| Crystal | Symmetry | System | Method | Remark | Substitutional energy [eV] |
|---|---|---|---|---|---|
| tetragonal RuVTa<sub>6</sub> | I4/mmm | Ag-for-Ru substitution, 1 out of 4 | MS-PBEl | doubtful: it includes the strain energy of another functional's geometry | 2.32 |
| trigonal AlIn<sub>5</sub>Sb<sub>6</sub> | P3m1 | Te-for-Sb substitution (site 4 of 6), 1 out of 18 | DFT (PBEsol) | doubtful | 0.09 |
| A15 Mo3Ge | Pm-3n | Bi substituting for Mo, 1 in 24 | HSE06 hybrid DFT | doubtful: it includes the strain energy of another functional's geometry | 4.66 |
| orthorhombic MnCa<sub>3</sub>N<sub>4</sub> | Pmn2<sub>1</sub> | Na-for-Ca substitution (site 1 of 2), 1 out of 12 | r2SCAN+rVV10 | doubtful: it includes the strain energy of another functional's geometry | 2.04 |
| tetragonal In<sub>5</sub>ZnCa | P4/mmm | Ga-for-In substitution (12-fold site), 1 out of 20 | optB88-vdW | doubtful: it includes the strain energy of another functional's geometry | 0.11 |
| ε-InSe | - | Y-for-In substitution (site 2 of 2), 1 out of 16 | MACE-MPA-0+D3(BJ) (machine-learned potential) | - | -1.22 |
| hexagonal W<sub>3</sub>NbCN<sub>3</sub> | P-6m2 | Mo-for-W substitution, 1 out of 9 | DFT-LDA | doubtful: it includes the strain energy of another functional's geometry | -0.30 |
| monoclinic Sc<sub>4</sub>N<sub>2</sub>Se<sub>3</sub> | C2/m | As-for-N substitution, 1 out of 6 | HSE06 hybrid DFT | - | 2.26 |